Computed values

## Ni at the coherent Rh(111)/Ru(0001) interface, most stable site, one solute atom per 0.75 nm², matched at 1:1 surface cells, rotated by 0°, Ru strained by -0.6% and -0.6%
r²SCAN results
remark: an idealized interface, with no sites tried inside the Ru
nearest Rh neighbour distance from the Ni solute: 2.67 Å
QTAIM charge of the Ni solute: 0.24 e
magnetic moment of the Ni solute (Hirshfeld): 0.78 μ_B
V_Vor(Ni solute): 13.5 Å^3